compound, symmetry, case, theory, remark, result
diamond cubic elemental silicon, -, "oxygen-hydrogen pair (Oᵢ–Hᵢ), charge 0, spin 1/2, about Cs symmetry, nucleus: Si with 4 Si at 2.35 to 2.36 Å, 5.68 Å from the atom with the most spin, mean of 2 alike", DD-PBE0 on HSE06 geometries, this charge is never the stable one; probably depends on the cell's size, net spin within the atom's Voronoi cell 0.017 electrons
SiO2 on Si0.75Ge0.25(001) strained to Si, -, "Si dangling bond (backed by two Si and one Ge, a model of the Pb1 centre) near the interface, 1.0 Å into the Si0.75Ge0.25 from interface 1", HSE06, one site in one model; one charge is only metastable; this method failed its lab check on Si and SiC, "E(+1/0) − EV, with EV of Si₀.₇₅Ge₀.₂₅ -0.12 eV; Ec − E(+1/0), Si₀.₇₅Ge₀.₂₅ 1.03 eV; +1/0 trap level above the valence band edge of amorphous SiO₂ 3.62 eV; (+1/0) charge transition level below the CBM of amorphous SiO₂ 3.85 eV"
gaseous GeH2(PH3)⁻, -, "doublet, in loosely held pieces, anion of: dihydrido(phosphine)germanium", ωB97X-D3(BJ), -, minimum Ge-H distance 1.616 Å; Ge-P internuclear distance 4.027 Å
nitrogen vacancy near the interface of (0001)-oriented GaN with Al₂O₃, -, "in GaN, 0.9 Å from interface 2 (GaN (000-1), N face, against Al₂O₃), 1 Al + 3 Ga neighbours", HSE06, one site in one model; a metastable level; this method missed its lab check, "vertical trap level above EV of GaN, charge state +2 → +1 1.81 eV; reorganization energy in the final charge state, q = +2 → +1 1.07 eV; vertical trap level above EV of GaN, charge state +1 → +2 -0.21 eV; reorganization energy in the final charge state, q = +1 → +2 0.95 eV; 1D configuration coordinate offset ΔQ, charge states +2/+1 3.7 amu^½ Å"
polar Pca2₁ HfO₂ with cation-site fractions of 3.12% Ba and 6.25% Nb, -, "fully relaxed, one Hf₂₉Nb₂BaO₆₄ special quasirandom structure (SQS), single-domain, x_1 along the long axis and x_3 along P, with P referenced to fluorite", HSE06, not checked against measurements, elastic constant C11 328 GPa; elastic constant C22 393 GPa; elastic constant C33 379 GPa; elastic constant C23 128 GPa; elastic constant C13 91 GPa; elastic constant C12 128 GPa
bilayer van der Waals heterostructure of HfSe₂ on GaSe in the antiparallel AbbA AcB configuration, -, "sites labeled bottom to top, uppercase for anions and lowercase for cations, strained to the same lattice parameter", HSE06-D3(BJ) on r²SCAN+rVV10 geometries, "not checked against measurements; sensitive to the layer spacing, which this method didn't relax", ΔE vs. AbbA BaC stacking 99.85 meV per unit cell
"bare, unpassivated (001) surface of the C54 polymorph of TiSi₂", -, "Cl atom (in Cl2Si2; bonded to Si; one of 2 alike) of reacted Si2Cl6 (split into Cl2Si2 (on Si and Ti), 3 × Cl (on Ti) and Cl (on Si and Ti)), adsorbate coverage of 0.64 per nm²", r²SCAN+rVV10, "the thin slab distorts; the surface is metastable, as it has a lower form; other products may be lower", d_Cl-Si 2.06 Å; vertical offset Δz from the highest non-H atom of the pre-adsorption surface 3.6 Å
"H atom transfer from adsorbed CHNH to the Si-terminated CoSi₂(111) surface, leaving HCN*", -, -, harmonic transition-state theory on rev-vdW-DF2, this method missed its lab check on barriers, "log10 of the rate constant of the forward reaction in s⁻¹ at 200 °C 0.2; log10 of the rate constant of the forward reaction in s⁻¹ at 300 °C 2.5; log10 of the rate constant of the forward reaction in s⁻¹ at 400 °C 4.1; log10 of the reverse rate constant in s⁻¹ at 300 °C, per site at unit coverages 3.1"
Al (aluminium), No. 225, "defect pair of silicon and off-center fluorine, each replacing one aluminum atom,, supercell of 108 sites, pair distance 2.59 Å, ideal sites 2.82 Å apart, no shared host neighbours, F with 2 neighbouring Al", RPBE on rescaled r²SCAN geometries, "the same calculation in r2SCAN missed its lab check on indium's pairs in Cu and Ag; takes r2SCAN's k-mesh correction, which is too large for this functional; may include binding to the vacancy beside F", pair binding energy (positive when binding is favorable) -0.046 eV
SiClI₃ on Si-terminated Mo₅Si₃(110), -, -, r²SCAN+rVV10//rev-vdW-DF2, "the same calculation in rev-vdW-DF2 missed its lab check; some starts fell apart, so it may be short-lived", "adsorption energy ΔE_ads (exothermic negative) -2.45 eV; formation energy referenced to gas-phase HCl, SiH₄, HI and H₂ -5.31 eV"
the reaction Co(CH3NC(CH3)NCH2)* → Co* + CH3NC(CH3)NCH2* on Co/Si-terminated CoSi(100) precovered with 6.8 SiCl per nm², -, 1.17 nm² cell, rev-vdW-DF2, this method missed its lab check on clean surfaces' barriers; the layer has a lower arrangement that the search missed; the saddle has no imaginary mode on a rigid slab; the layer rearranges into a lower form than its reference; it binds differently on the clean surface, "TS energy shift, covered minus clean surface, gas-referenced -0.26 eV"
"Tl-doped Si (Fd-3m, 7.7×10²⁰ cm⁻³, 1.56 at.% substitutional Tl)", -, "without spin-orbit coupling, periodic arrangement of neutral dopant atoms, undoped bulk r2SCAN cell dimensions", r2SCAN, the same calculation in HSE06 missed its lab check, "calculated shift in band-gap energy when the undoped host is given as many holes, balanced by a uniform negative background charge 0.016 eV; optical mass of the pristine host at the same hole density with compensating jellium 0.366 m0; unscreened Drude plasma frequency of the pure host with equivalent jellium-compensated hole doping 1.71 eV"